Simulation summary

r2SCAN predicts that a-Y<sub>0.6</sub>Si<sub>0.4</sub>O<sub>1.7</sub> on top of Ga<sub>2</sub>AsP (remark: a learned potential made the glass; this method failed its lab check) has an insulator density of 4.061 g/cm³ and an insulator's optical permittivity of 3.127.
r2SCAN gives a-Mg<sub>0.6</sub>Hf<sub>0.4</sub>O<sub>1.4</sub> on top of SiGe (remark: a learned potential made the glass; this method failed its lab check) an insulator density of 6.130 g/cm³ and an insulator's optical permittivity of 3.437.
r2SCAN predicts that amorphous Mg0.7Al0.3O0.99N0.11 on 4H-SiC (remark: a learned potential made the glass) has an insulator density of 2.856 g/cm³ and an insulator's optical permittivity of 2.931.
r2SCAN predicts that amorphous Hf0.8Sr0.2O1.31N0.33 on 4H-SiC (remark: a learned potential made the glass) has an insulator density of 8.069 g/cm³ and an insulator's optical permittivity of 4.310.
r2SCAN predicts that amorphous AlLuO3 on SiGe (remark: a learned potential made the glass; this method failed its lab check) has an insulator density of 6.543 g/cm³ and an insulator's optical permittivity of 3.216.
r2SCAN gives a-In<sub>0.6</sub>Al<sub>0.4</sub>O<sub>1.5</sub> on top of GaN (remark: a learned potential made the glass) an insulator density of 5.283 g/cm³ and an insulator's optical permittivity of 3.592.
r2SCAN predicts that a-Be<sub>0.8</sub>Si<sub>0.2</sub>O<sub>1.2</sub> on top of GaN (remark: a learned potential made the glass) has an insulator density of 2.326 g/cm³ and an insulator's optical permittivity of 2.467.
r2SCAN gives a-Al<sub>2</sub>Ge<sub>2</sub>O<sub>7</sub> on top of 4H-SiC (remark: a learned potential made the glass) an insulator density of 3.195 g/cm³ and an insulator's optical permittivity of 2.501.
r2SCAN predicts that a-Si<sub>2</sub>Ta<sub>2</sub>O<sub>9</sub> on top of Ge (remark: a learned potential made the glass; this method failed its lab check) has an insulator density of 4.570 g/cm³ and an insulator's optical permittivity of 2.940.
r2SCAN predicts that amorphous B2O3 on 4H-SiC (remark: a learned potential made the glass) has an insulator density of 1.553 g/cm³ and an insulator's optical permittivity of 1.930.
r2SCAN gives amorphous Ba0.6Ti0.4O1.2N0.13 on GaN (remark: a learned potential made the glass) an insulator density of 4.496 g/cm³ and an insulator's optical permittivity of 3.584.
r2SCAN gives a-AlLaO<sub>3</sub> on top of GaN (remark: a learned potential made the glass) an insulator density of 4.780 g/cm³ and an insulator's optical permittivity of 3.421.
r2SCAN predicts that a-SiO<sub>0.44</sub>N<sub>1.04</sub> on top of Ga<sub>2</sub>AsP (remark: a learned potential made the glass; this method failed its lab check) has an insulator density of 2.609 g/cm³ and an insulator's optical permittivity of 3.225.
r2SCAN gives a-Tm<sub>0.9</sub>Ti<sub>0.1</sub>O<sub>1.55</sub> on top of 4H-SiC (remark: a learned potential made the glass) an insulator density of 8.650 g/cm³ and an insulator's optical permittivity of 3.911.
r2SCAN predicts that a-B<sub>2</sub>O<sub>3</sub> on top of InGaP<sub>2</sub> (remark: a learned potential made the glass; this method failed its lab check) has an insulator density of 1.553 g/cm³ and an insulator's optical permittivity of 1.930.
r2SCAN gives a-Al<sub>0.7</sub>B<sub>0.3</sub>O<sub>1.5</sub> on top of GaN (remark: a learned potential made the glass) an insulator density of 2.509 g/cm³ and an insulator's optical permittivity of 2.416.